MgCN2 (R-3m), -3% uniaxial strain along [0001]
functional: PBEsol
calculated VBM–CBM gap: 3.95 eV

C$_{7}$H$_{4}$NiO$_{2}$S$_{7}$ (C2/c, No. 15), external pressure of 4 GPa
functional: HSE06+D3(BJ)
min. optical phonon freq. at Γ (imag. as negative): 49.74 cm^-1

YTaN2O (P3221)
functional: PBEsol
reciprocal of the direction-averaged inverse hole effective mass: 0.672 mₑ
relative total energy (P21/c phase taken as zero): 73.78 meV atom⁻¹

Ag$_{2}$AuCu$_{5}$ (Imma, No. 74)
functional: PBEsol
E$_{form}$: 0.04 eV per atom

pyrochlore Bi$_{2}$Sn$_{2}$O$_{7}$ (Fd-3m, No. 227), +1% axial strain in the [110] direction
functional: LDA
calculated VBM–CBM gap: 2.70 eV
measured: unstrained Bi2Sn2O7 (phase not stated): optical gap 2.79 eV (powder, direct-transition Tauc plot, UV-vis diffuse reflectance)

Eu2MgH6 (P-3m1)
functional: PBEsol
largest single-site spin moment (m$_{max}$): 6.677 μ_B

MnNi$_{10}$ (C2/m, No. 12)
functional: PET-OMat-S (machine-learned potential)
bulk modulus: 180 GPa

UGe$_{3}$ (Pm-3m, No. 221)
functional: r2SCAN
bulk modulus: 116 GPa

K$_{2}$AlF$_{6}$ (P-3m1, No. 164), external pressure of 15 GPa
functional: r2SCAN
atomic volume: 10.9 Å3/atom

Bi$_{2}$O$_{3}$ (P31c, No. 159), biaxial ε$_{∥}$ = -1.2%, (0001) plane
functional: MACE-MPA-0 (machine-learned potential)
elastic strain energy: 1.357 meV atom⁻¹
average in-plane stress (tensile positive): -1.076 GPa

Pb$_{2}$SnHg$_{2}$Se$_{5}$ (I4mm, No. 107)
functional: N12
density of electronic states g(E) within roughly 0.2 eV on either side of the Fermi level: 0.233 states/eV per atom

NaCdSi (P4/nmm, No. 129)
functional: PBEsol
density of electronic states g(E) within roughly 0.2 eV on either side of the Fermi level: 0.357 states/eV per atom